Q: What does LAK ΔSCF on r2SCAN geometries give for an O atom (of a hydroxyl; neighbours Ga at 1.99 Å (which has 4 O), Zn at 2.03 Å (4 O), Zn at 2.15 Å (4 O); H at 0.969 Å; 0.97 Å from the defect) at interstitial H (charge +1; as a hydroxyl; nearest metals Ga at 2.4 Å, Zn at 2.4 Å, Zn at 2.6 Å, Ga at 3.2 Å and Zn at 3.4 Å) in amorphous 1:3:6 indium-gallium-zinc oxide (remark: a learned potential made the glass; without the cell's charged background, about 0.2 eV higher per unit of positive charge)?
A: The ΔEB(O 1s) with respect to the pristine-film O average is 2.14 eV.

Q: What does LAK on r2SCAN geometries give for an In atom (bonded to 5 O; 2.66 Å from the defect) at interstitial H (charge -1; as a hydroxyl; nearest metals In at 2.5 Å, In at 2.7 Å, Zn at 2.7 Å, In at 2.8 Å and Ga at 3.0 Å) in amorphous 2:1:1 indium-gallium-zinc oxide (remark: such values missed their lab check, which had only other elements; a learned potential made the glass; metals trap two of the electrons, and in HSE06 such forms are almost never as stable as charge +1; includes a lasting rearrangement of the glass; the sign means little, as η is near 1)?
A: The ¹¹⁵In C_Q is 186 MHz.

Task: estimate the r2SCAN+rVV10 result for bis(ethylcyclopentadienyl)ruthenium adsorbed on a full inhibitor layer of butylamine (bound by BuNH2 → C4H10N* + ½ H2; 2.5 per nm²), less one molecule per cell, on bare Ru(0001) slab (1.57 nm² cell).
Answer: shortest distance from the molecule's C to the surface's Ru 2.11 Å, min. d(Ru···Ru) between adsorbate and surface 2.59 Å, height of the precursor Ru atom above the topmost heavy atom of the undisturbed layer -2.1 Å and net Bader charge of the adsorbed molecule -0.62 e

Q: What does DD-RSH-CAM give for a Rh(Ge) center in diamond-cubic germanium (remark: a further charge may be stable; this method missed its lab check)?
A: The minimum stable charge state is -1 e.

Q: What does harmonic transition-state theory on optB88-vdW//rev-vdW-DF2 give for the surface reaction between Al(CH3)2* and RhCl(CO)2* giving Al(CH3)2Cl* and Rh(CO)2* on rhodium (211) (remark: the same calculation in rev-vdW-DF2 missed its lab check on barriers; the barrier may be far too high, as the path may not begin at the reactant's lowest pose; only an estimate, as no saddle converged; further bonds break past the saddle)?
A: The log10 of the forward rate constant in s⁻¹ at 200 °C, per site at unit coverages is -0.3, the log10 of the forward rate constant in s⁻¹ at 300 °C, per site at unit coverages is 2.1, the log10 of the forward rate constant in s⁻¹ at 400 °C, per site at unit coverages is 3.8 and the log10 of the reverse rate constant in s⁻¹ at 300 °C, per site at unit coverages is 0.6.

Task: estimate the r2SCAN-D4//ωB97X-D3(BJ) result for the gas-phase reaction SiCl3(CH2CH2CH3) + SiH3OSiOSiH3 → SiCl(OSiH3)2(SiCl2(CH2CH2CH3)) (second reactant: a molecular model of a twofold Si, which is a silylene; surface modeled: silica) (remark: not checked against measurements).
Answer: 298 K reaction enthalpy -161.7 kJ/mol

Q: What does PBE0-D3(BJ)//ωB97X-D3(BJ) give for gaseous BO2⁺ (triplet, cation of: boron dioxide) (remark: the singlet is spin-contaminated, so the true gap is probably about twice this)?
A: The singlet–triplet electronic energy gap (ES − ET) is 0.23 eV.

Q: What does DFT-LDA give for Pca2₁ ZrO2 with 6.25% Y on cation sites, compensated by vacancies on 1.56% of O sites (clamped to the polar phase's (001) plane at -2% biaxial strain, in its own lowest orientation, one quasi-random Zr30Y2O63 cell) (remark: not checked against measurements)?
A: The smallest pseudocubic lattice constant is 4.931 Å, the intermediate pseudocubic lattice constant is 5.116 Å and the longest edge of the pseudocubic cell is 5.247 Å.

Task: estimate the ωB97M-V//PBE0-D3(BJ) result for the gas-phase reaction TiCl3(NHiPr) → TiHCl3 + HN=CMe2 (remark: not checked against measurements).
Answer: ΔH_298K for the reaction 204.3 kJ/mol, reaction free energy at 298 K and 1 bar 152 kJ/mol, reaction free energy at 500 K and 1 bar 114 kJ/mol and reaction free energy at 700 K and 1 bar 76 kJ/mol

Task: estimate the DFT-LDA result for P21/c Hf0.5Zr0.5O2 with 6.25% of the cations replaced by Sb, charge-balanced by O vacancies at 1.56% site concentration (stress-free, one quasi-random Hf15Zr15Sb2O63 cell).
Answer: mean static dielectric constant at fixed strain 19.6, smallest principal static relative permittivity, strain-clamped 16.6, intermediate principal static dielectric constant (strain-clamped) 20.5 and maximum principal static dielectric constant, strain-clamped 21.9

Task: estimate the ωB97M-V//ωB97X-D3(BJ) result for the gas-phase insertion HfF4 + SiH2 → Hf(SiH2F)F3 (remark: this method missed its lab check on transition metals' reaction enthalpies).
Answer: 298 K reaction enthalpy -111.5 kJ/mol, reaction free energy ΔG at 100 °C and 1 bar -62.8 kJ/mol, reaction free energy ΔG at 200 °C and 1 bar -48.8 kJ/mol, reaction free energy ΔG at 300 °C and 1 bar -34.7 kJ/mol and reaction free energy ΔG at 400 °C and 1 bar -20.6 kJ/mol

Task: estimate the LAK on r2SCAN geometries result for an O atom (bonded to 1 Ga and 2 Zn; to 1 In, 1 Ga and 2 Zn without the defect; 2.75 Å from the defect) at an O vacancy (charge 0; the missing O was bonded to 2 In and 2 Zn; nearest metals In at 1.8 Å, In at 2.2 Å, Zn at 2.4 Å, Zn at 3.0 Å and Zn at 3.4 Å) in amorphous 1:1:4 indium-gallium-zinc oxide (remark: such values missed their lab check; a learned potential made the glass; it may ionize in a larger cell; the sign means little, as η is near 1).
Answer: ¹⁷O quadrupole coupling C_Q (eQV_zz/h) 3.35 MHz

Task: estimate the optB88-vdW//rev-vdW-DF2 result for a layer of adsorbed F atoms on Ni/Si-terminated NiSi(010) (lattice parameters b < a < c) (1.16 nm² cell) (remark: not checked against measurements; the surface itself rearranges; at best metastable in rev-vdW-DF2; may be far too high, as forms that rebuild the surface were set aside).
Answer: average formation energy per adsorbate with respect to F2 gas, 13.9 adsorbates/nm² -3.79 eV and average formation energy per adsorbate with respect to F2 gas, 14.7 adsorbates/nm² -3.66 eV

Q: What does r2SCAN+rVV10 give for N-doped monoclinic ZrO2 (P21/c) with N on 3.12% of anion sites and charge-compensating vacancies on 1.56% of O sites (clamped to the polar phase's (111) plane at 0% biaxial strain, in its own lowest orientation, Zr32O61N2 cell) (remark: the monoclinic phase is strongly distorted)?
A: The mean net Bader charge of Zr is 2.67 e, the mean net Bader charge of N is -1.71 e and the mean net Bader charge of O is -1.35 e.

Q: What does DFT (PBEsol) give for In,Nb-codoped polar orthorhombic HfO2 (Pca2₁) with 12.5% In and 12.5% Nb on the cation sites (stress-free, one quasi-random Hf24In4Nb4O64 cell, single domain, axis 1 the long one and 3 along the polarization as counted from fluorite) (remark: not checked against measurements)?
A: The C44 is 84 GPa, the C55 is 79 GPa and the C66 is 118 GPa.

Task: estimate the ωB97M-V/SMD//B3LYP-D4 result for the first transition state in the aqueous oxidation of the Si-Si bond of Si(SiH3)2(OH)-SiH3 (a cluster model of silicon) by H2SO5 (3 further explicit waters, etchant at 1 mol/L, its parts already together, multistep oxidation; at this point: Si-O forms and H transfer).
Answer: Si-Si WBO (bond to leaving group) 0.94, IAO charge on the central Si atom 0.56 e, q_IAO(leaving Si) 0.37 e and Si-O Wiberg bond order (forming bond) 0.25